Simulation summary

When electrons in Cu(NH3)2Br (C2/c) is calculated with HSE06 + SOC, the 900 K Seebeck coefficient when doped to 1e+18 carriers per cubic centimeter is -547 uV/K, the 900 K Seebeck coefficient when doped to 1e+19 carriers per cubic centimeter is -350 uV/K and the 900 K Seebeck coefficient when doped to 1e+20 carriers per cubic centimeter is -166 uV/K.
When p-type carriers in monoclinic AlTaO4 (#12) is calculated with HSE06 + SOC, the 900 K Seebeck coefficient when doped to 1e+18 carriers per cubic centimeter is 844 uV/K, the 900 K Seebeck coefficient when doped to 1e+19 carriers per cubic centimeter is 645 uV/K, the 900 K Seebeck coefficient when doped to 1e+20 carriers per cubic centimeter is 447 uV/K and the 900 K Seebeck coefficient when doped to 1e+21 carriers per cubic centimeter is 253 uV/K.
When n-type carriers in monoclinic BaNbF7 (#11) is calculated with r²SCAN + SOC (remark: The electrons are so heavy that they may hop rather than move in bands, which the calculation assumes), the 900 K Seebeck coefficient when doped to 1e+18 carriers per cubic centimeter is -860 uV/K, the 900 K Seebeck coefficient when doped to 1e+19 carriers per cubic centimeter is -661 uV/K, the 900 K Seebeck coefficient when doped to 1e+20 carriers per cubic centimeter is -462 uV/K and the 900 K Seebeck coefficient when doped to 1e+21 carriers per cubic centimeter is -262 uV/K.
When n-type carriers in NaCl-type PrN is calculated with HSE06, the 900 K Seebeck coefficient when doped to 1e+18 carriers per cubic centimeter is -136 uV/K, the 900 K Seebeck coefficient when doped to 1e+19 carriers per cubic centimeter is -290 uV/K and the 900 K Seebeck coefficient when doped to 1e+20 carriers per cubic centimeter is -174 uV/K.
We ran r²SCAN + SOC on p-type carriers in tetragonal SrGaAlTe4 (#125) (remark: The undoped crystal's own electrons and holes change the coefficient by 10 μV/K or more up to 10¹⁸ per cm³ at 900 K, and the second set's often at heavier doping and lower temperature too. Those values hang on the gap, and on giving electrons and holes the same relaxation time. r2SCAN usually makes a gap too narrow. HSE06 gives these bands a gap of 1.33 eV) and found that its 900 K Seebeck coefficient when doped to 1e+18 carriers per cubic centimeter is 637 uV/K, its 900 K Seebeck coefficient when doped to 1e+19 carriers per cubic centimeter is 481 uV/K, its 900 K Seebeck coefficient when doped to 1e+20 carriers per cubic centimeter is 287 uV/K and its 900 K Seebeck coefficient when doped to 1e+21 carriers per cubic centimeter is 113 uV/K.
When electrons in Ga(IO3)3 (P63) is calculated with HSE06 + SOC, the 900 K Seebeck coefficient when doped to 1e+18 carriers per cubic centimeter is -724 uV/K, the 900 K Seebeck coefficient when doped to 1e+19 carriers per cubic centimeter is -526 uV/K, the 900 K Seebeck coefficient when doped to 1e+20 carriers per cubic centimeter is -329 uV/K and the 900 K Seebeck coefficient when doped to 1e+21 carriers per cubic centimeter is -138 uV/K.
We ran r²SCAN + SOC on n-type carriers in orthorhombic CaSc2O4 (#63) and found that its 900 K Seebeck coefficient when doped to 1e+18 carriers per cubic centimeter is -638 uV/K, its 900 K Seebeck coefficient when doped to 1e+19 carriers per cubic centimeter is -440 uV/K, its 900 K Seebeck coefficient when doped to 1e+20 carriers per cubic centimeter is -247 uV/K and its 900 K Seebeck coefficient when doped to 1e+21 carriers per cubic centimeter is -91 uV/K.
When n-type carriers in monoclinic ordered CuGaTe1.5Se0.5 (#5) is calculated with HSE06 + SOC, the 900 K Seebeck coefficient when doped to 1e+18 carriers per cubic centimeter is -511 uV/K, the 900 K Seebeck coefficient when doped to 1e+19 carriers per cubic centimeter is -326 uV/K, the 900 K Seebeck coefficient when doped to 1e+20 carriers per cubic centimeter is -182 uV/K and the 900 K Seebeck coefficient when doped to 1e+21 carriers per cubic centimeter is -89 uV/K.
We ran r²SCAN + SOC on n-type carriers in 3R-WSe2 (#160) (remark: The undoped crystal's own electrons and holes change the coefficient by 10 μV/K or more up to 10¹⁸ per cm³ at 900 K, and the second set's often at heavier doping and lower temperature too. Those values hang on the gap, and on giving electrons and holes the same relaxation time. r2SCAN usually makes a gap too narrow. HSE06 gives these bands a gap of 1.36 eV) and found that its 900 K Seebeck coefficient when doped to 1e+18 carriers per cubic centimeter is -644 uV/K, its 900 K Seebeck coefficient when doped to 1e+19 carriers per cubic centimeter is -504 uV/K, its 900 K Seebeck coefficient when doped to 1e+20 carriers per cubic centimeter is -314 uV/K and its 900 K Seebeck coefficient when doped to 1e+21 carriers per cubic centimeter is -160 uV/K.
When n-type carriers in triclinic Ca2TiSnSi2O10 (#2) is calculated with HSE06 + SOC, the 900 K Seebeck coefficient when doped to 1e+18 carriers per cubic centimeter is -792 uV/K, the 900 K Seebeck coefficient when doped to 1e+19 carriers per cubic centimeter is -594 uV/K, the 900 K Seebeck coefficient when doped to 1e+20 carriers per cubic centimeter is -395 uV/K and the 900 K Seebeck coefficient when doped to 1e+21 carriers per cubic centimeter is -191 uV/K.
We ran r²SCAN + SOC on holes in Al2CTe (I-42d) (remark: The undoped crystal's own electrons and holes change the coefficient by 10 μV/K or more up to 10¹⁸ per cm³ at 900 K, and the second set's often at heavier doping and lower temperature too. Those values hang on the gap, and on giving electrons and holes the same relaxation time. r2SCAN usually makes a gap too narrow. HSE06 gives these bands a gap of 1.26 eV) and found that its 900 K Seebeck coefficient when doped to 1e+18 carriers per cubic centimeter is 618 uV/K, its 900 K Seebeck coefficient when doped to 1e+19 carriers per cubic centimeter is 558 uV/K, its 900 K Seebeck coefficient when doped to 1e+20 carriers per cubic centimeter is 363 uV/K and its 900 K Seebeck coefficient when doped to 1e+21 carriers per cubic centimeter is 176 uV/K.
We ran r²SCAN + SOC on holes in Zr3TiO8 (I-42m) and found that its 900 K Seebeck coefficient when doped to 1e+18 carriers per cubic centimeter is 852 uV/K, its 900 K Seebeck coefficient when doped to 1e+19 carriers per cubic centimeter is 654 uV/K, its 900 K Seebeck coefficient when doped to 1e+20 carriers per cubic centimeter is 456 uV/K and its 900 K Seebeck coefficient when doped to 1e+21 carriers per cubic centimeter is 259 uV/K.
We ran HSE06 + SOC on electrons in SrAg2GeSe4 (I222) and found that its 900 K Seebeck coefficient when doped to 1e+18 carriers per cubic centimeter is -454 uV/K, its 900 K Seebeck coefficient when doped to 1e+19 carriers per cubic centimeter is -361 uV/K, its 900 K Seebeck coefficient when doped to 1e+20 carriers per cubic centimeter is -186 uV/K and its 900 K Seebeck coefficient when doped to 1e+21 carriers per cubic centimeter is -93 uV/K.
We ran HSE06 + SOC on holes in BaAu2SiSe3S (P1) and found that its 900 K Seebeck coefficient when doped to 1e+18 carriers per cubic centimeter is 541 uV/K, its 900 K Seebeck coefficient when doped to 1e+19 carriers per cubic centimeter is 344 uV/K and its 900 K Seebeck coefficient when doped to 1e+20 carriers per cubic centimeter is 160 uV/K.
We ran r²SCAN + SOC on holes in ZnAl2TeSe3 (P1) and found that its 900 K Seebeck coefficient when doped to 1e+18 carriers per cubic centimeter is 735 uV/K, its 900 K Seebeck coefficient when doped to 1e+19 carriers per cubic centimeter is 537 uV/K, its 900 K Seebeck coefficient when doped to 1e+20 carriers per cubic centimeter is 340 uV/K and its 900 K Seebeck coefficient when doped to 1e+21 carriers per cubic centimeter is 151 uV/K.
When p-type carriers in zircon-type LuVO4 (#141) is calculated with r²SCAN + SOC (remark: The holes are so heavy that they may hop rather than move in bands, which the calculation assumes), the 900 K Seebeck coefficient when doped to 1e+18 carriers per cubic centimeter is 922 uV/K, the 900 K Seebeck coefficient when doped to 1e+19 carriers per cubic centimeter is 724 uV/K, the 900 K Seebeck coefficient when doped to 1e+20 carriers per cubic centimeter is 526 uV/K and the 900 K Seebeck coefficient when doped to 1e+21 carriers per cubic centimeter is 328 uV/K.
When p-type carriers in cubic ordered Ga0.75Al0.25N (#215) is calculated with r²SCAN + SOC, the 900 K Seebeck coefficient when doped to 1e+18 carriers per cubic centimeter is 805 uV/K, the 900 K Seebeck coefficient when doped to 1e+19 carriers per cubic centimeter is 606 uV/K, the 900 K Seebeck coefficient when doped to 1e+20 carriers per cubic centimeter is 409 uV/K and the 900 K Seebeck coefficient when doped to 1e+21 carriers per cubic centimeter is 216 uV/K.
When p-type carriers in tetragonal ordered ZnSn0.5Si0.5As2 (#121) is calculated with r²SCAN + SOC (remark: The undoped crystal's own electrons and holes change the coefficient by 10 μV/K or more up to 10¹⁹ per cm³ at 600 K and up to 10¹⁹ at 900 K, and the second set's often at heavier doping and lower temperature too. Those values, of which some even have their sign reversed, hang on the gap, and on giving electrons and holes the same relaxation time. r2SCAN usually makes a gap too narrow. HSE06 gives these bands a gap of 0.69 eV), the 900 K Seebeck coefficient when doped to 1e+18 carriers per cubic centimeter is -85 uV/K, the 900 K Seebeck coefficient when doped to 1e+19 carriers per cubic centimeter is 138 uV/K, the 900 K Seebeck coefficient when doped to 1e+20 carriers per cubic centimeter is 248 uV/K and the 900 K Seebeck coefficient when doped to 1e+21 carriers per cubic centimeter is 118 uV/K.
We ran HSE06 + SOC on n-type carriers in monoclinic La2O2(O2) (#12) and found that its 900 K Seebeck coefficient when doped to 1e+18 carriers per cubic centimeter is -723 uV/K, its 900 K Seebeck coefficient when doped to 1e+19 carriers per cubic centimeter is -525 uV/K, its 900 K Seebeck coefficient when doped to 1e+20 carriers per cubic centimeter is -331 uV/K and its 900 K Seebeck coefficient when doped to 1e+21 carriers per cubic centimeter is -161 uV/K.
We ran HSE06 + SOC on electrons in alpha-SnSe (Pnma) and found that its 900 K Seebeck coefficient when doped to 1e+18 carriers per cubic centimeter is -576 uV/K, its 900 K Seebeck coefficient when doped to 1e+19 carriers per cubic centimeter is -396 uV/K, its 900 K Seebeck coefficient when doped to 1e+20 carriers per cubic centimeter is -230 uV/K and its 900 K Seebeck coefficient when doped to 1e+21 carriers per cubic centimeter is -98 uV/K.
When n-type carriers in monoclinic SbAsSe3 (#11) is calculated with HSE06 + SOC, the 900 K Seebeck coefficient when doped to 1e+18 carriers per cubic centimeter is -132 uV/K, the 900 K Seebeck coefficient when doped to 1e+19 carriers per cubic centimeter is -303 uV/K, the 900 K Seebeck coefficient when doped to 1e+20 carriers per cubic centimeter is -250 uV/K and the 900 K Seebeck coefficient when doped to 1e+21 carriers per cubic centimeter is -119 uV/K.
We ran HSE06 + SOC on n-type carriers in hexagonal SrZnOSe (#186) and found that its 900 K Seebeck coefficient when doped to 1e+18 carriers per cubic centimeter is -451 uV/K, its 900 K Seebeck coefficient when doped to 1e+19 carriers per cubic centimeter is -258 uV/K and its 900 K Seebeck coefficient when doped to 1e+20 carriers per cubic centimeter is -104 uV/K.
We ran r²SCAN + SOC on p-type carriers in rhombohedral DyAl3(BO3)4 (#155) (remark: The holes are so heavy that they may hop rather than move in bands, which the calculation assumes) and found that its 900 K Seebeck coefficient when doped to 1e+18 carriers per cubic centimeter is 959 uV/K, its 900 K Seebeck coefficient when doped to 1e+19 carriers per cubic centimeter is 761 uV/K, its 900 K Seebeck coefficient when doped to 1e+20 carriers per cubic centimeter is 563 uV/K and its 900 K Seebeck coefficient when doped to 1e+21 carriers per cubic centimeter is 367 uV/K.
We ran HSE06 + SOC on p-type carriers in hexagonal La3AgSnS7 (#173) and found that its 900 K Seebeck coefficient when doped to 1e+18 carriers per cubic centimeter is 713 uV/K, its 900 K Seebeck coefficient when doped to 1e+19 carriers per cubic centimeter is 515 uV/K, its 900 K Seebeck coefficient when doped to 1e+20 carriers per cubic centimeter is 318 uV/K and its 900 K Seebeck coefficient when doped to 1e+21 carriers per cubic centimeter is 132 uV/K.